Calculated properties

transition-state theory on ωB97M-V//r2SCAN+rVV10 with a CCSD(T) cluster correction gives the etch step (*O)2SiF2 + CF3(g) → (*O)SiF2• + *OCF3 (CF3• breaking the Si-O back bond, from the O side; once the site has reacted with 1 HF) on amorphous SiO2 with 4.1 F per nm² (at a site where one Si atom starts bonded to F at 1.56, F at 1.57, O at 1.60, O at 1.60 Å, 1.45 nm² cell) (remark: this method missed its lab check on barriers; a structure isn't fully relaxed; one patch of a glass that a learned potential made; one site of one small amorphous model; semilocal DFT tends to lower or remove radicals' barriers; the surface is metastable, as it has a lower form) a log10 of the rate of passing over the activation barrier in s⁻¹ per available site, gas reactant at 1 Torr, 25 °C of -60.8, a log10 of the rate of passing over the activation barrier in s⁻¹ per available site, gas reactant at 1 Torr, 250 °C of -34.0 and a log10 of the rate of passing over the activation barrier in s⁻¹ per available site, gas reactant at 1 Torr, 600 °C of -19.6.